Calculated properties

Ag2 In1 S1 Se2 in Cc, (010) surface plane, t_film = 12.5 Å | DFT (PBEsol) | DOS within ~0.2 eV of E_F: 0.612 states/eV per atom
Ag3 Al4 In1 La2 in P-4m2, Zn at the Ag position (5-fold site), 1/12 substitution | DFT (PBEsol) | substitution energy: -0.15 eV
MnRhNiGa in F-43m, neutral Mn vacancy, 32-atom cell | r2SCAN meta-GGA | DOS within ~0.4 eV of E_F: 0.319 states/eV per atom | spin polarization ratio near the Fermi energy: 24.98 % | total spin moment per cell: 34.1 μB | max. atomic spin moment m_s: 3.852 μB
Au2 Br1 I1 in P4_2cm | r2SCAN meta-GGA | hole effective mass (harmonic mean over directions): 0.585 m₀
P6 Sc5 Zr1 in C2/m | PET-OMat-S (machine-learned potential) | average volume per atom: 18.7 Å3/atom
In3 Ir1 in Pnma, (100) surface plane, t_film = 11.2 Å | r2SCAN meta-GGA | DOS within ~0.4 eV of E_F: 0.447 states/eV per atom
Pt2CuZn in R-3m, neutral Zn vacancy, 36-atom cell | HSEsol | DOS within ~0.4 eV of E_F: 0.379 states/eV per atom
MnPtSe4 in C2/m | MACE-MPA-0 (machine-learned potential) (remark: not the ground state; doubtful: it includes the strain energy of another functional's geometry) | E_form: -0.41 eV atom⁻¹
Si1 Te1 in P-3m1, free-standing 2D crystal, 4 monolayers | HSE03+SOC | DOS within ~0.2 eV of E_F: 0.066 states/eV per atom
Sn2GeTe4 in P-1, neutral Kr interstitial, 35-atom cell, from the pure elements | HSE06 hybrid DFT (remark: doubtful: it includes the strain energy of another functional's geometry) | formation energy: 2.49 eV
CaPd4Sn2 in I4/mcm, (101) surface, 5.8 Å film | DFT-LDA (remark: doubtful) | workfunction: 4.19 eV
Nb5 Si4 in P6_3/mcm, Ge at the Si position (8-fold site), 1/16 substitution | DFT (PBEsol) | substitution energy: 0.63 eV